Calculated properties

formula & symmetry & case & method & result \\
\hline
monoclinic Pt$_4$GeSi$_3$ & Pm & +1% biaxial strain in the (010) plane, other dimensions held & PBEsol & density of states within about 0.2 eV of the Fermi level 0.240 states/eV per atom; energy relative to the unstrained cell 3.621 meV/atom; mean in-plane stress, positive in tension 3.770 GPa \\
tetragonal bismuth & P4/nmm & at 3 GPa & LDA & density of states within about 0.2 eV of the Fermi level 0.525 states/eV per atom; mean Fermi velocity 14.29 10⁵ m/s \\
CuO & P42/mmc & - & LDA & density of states within about 0.2 eV of the Fermi level 0.554 states/eV per atom; mean Fermi velocity 3.001 10⁵ m/s \\
cubic AlCu & Pm$\bar{3}$m & - & LAK & density of states within about 0.2 eV of the Fermi level 0.309 states/eV per atom; mean Fermi velocity 8.653 10⁵ m/s \\
tetragonal NaZn$_2$Ge$_2$ & I4/mmm & -2% uniaxial strain along [001] & LDA & density of states within about 0.2 eV of the Fermi level 0.189 states/eV per atom; energy relative to the unstrained cell 3.366 meV/atom; uniaxial stress, positive in tension -2.686 GPa \\
cubic RuCu & Pm$\bar{3}$m & - & PBEsol & density of states within about 0.2 eV of the Fermi level 1.169 states/eV per atom; mean Fermi velocity 3.982 10⁵ m/s; shear modulus (Hill average) 73.10 GPa; Young's modulus (Hill average) 199.6 GPa; elastic constant C11 263.5 GPa; elastic constant C12 239.3 GPa \\
HfTaCSi & R3m & - & PBEsol & density of states within about 0.2 eV of the Fermi level 0.617 states/eV per atom; mean Fermi velocity 4.172 10⁵ m/s \\
tetragonal NbNiSi$_2$ & I$\bar{4}$m2 & - & PBEsol & density of states within about 0.2 eV of the Fermi level 0.399 states/eV per atom; mean Fermi velocity 4.227 10⁵ m/s \\